melt-quenched amorphous Hf$_{0.48}$Si$_{0.35}$Al$_{0.17}$O$_{1.915}$ / r²SCAN+rVV10 (remark: a learned potential made the glass) / 300 K min. thermal conductivity (Cahill-Pohl) 0.96 W/m·K / glass-limit thermal conductivity from Cahill's formula for T ≫ Θ$_{D}$ 1.1 W/m·K / longitudinal sound speed c$_{L}$ 4.98 km/s / transverse sound velocity v$_{t}$ 2.72 km/s
melt-quenched amorphous Y$_{0.86}$La$_{0.08}$Al$_{0.06}$O$_{1.5}$ / r²SCAN+rVV10 (remark: a learned potential made the glass) / 300 K min. thermal conductivity (Cahill-Pohl) 0.94 W/m·K / glass-limit thermal conductivity from Cahill's formula for T ≫ Θ$_{D}$ 1.1 W/m·K / longitudinal sound speed c$_{L}$ 5.54 km/s / transverse sound velocity v$_{t}$ 2.92 km/s
melt-quenched amorphous Nb$_{0.48}$Hf$_{0.26}$Y$_{0.2}$Zr$_{0.06}$O$_{2.14}$ / r²SCAN+rVV10 (remark: a learned potential made the glass) / 300 K min. thermal conductivity (Cahill-Pohl) 0.87 W/m·K / glass-limit thermal conductivity from Cahill's formula for T ≫ Θ$_{D}$ 0.97 W/m·K / longitudinal sound speed c$_{L}$ 4.82 km/s / transverse sound velocity v$_{t}$ 2.45 km/s
melt-quenched amorphous Zn$_{0.46}$In$_{0.32}$Ga$_{0.22}$O$_{1.27}$ / r²SCAN+rVV10 (remark: a learned potential made the glass) / 300 K min. thermal conductivity (Cahill-Pohl) 0.93 W/m·K / glass-limit thermal conductivity from Cahill's formula for T ≫ Θ$_{D}$ 1.0 W/m·K / longitudinal sound speed c$_{L}$ 5.05 km/s / transverse sound velocity v$_{t}$ 2.52 km/s